Task: estimate the HSE12s+SOC result for a (1 0 0) slab of tetragonal BaAu2GaGe (barium gold gallium germanide) [P4/nmm] (9.2 Å thick layer) (remark: doubtful: it includes the strain energy of another functional's geometry).
Answer: surface energy 0.77 J/m2

Q: What does r2SCAN+SOC give for the (110) surface of Y3AlN [Cmcm] (10.2 Å film) (remark: doubtful: it includes the strain energy of another functional's geometry)?
A: The surface energy is 1.14 J/m2.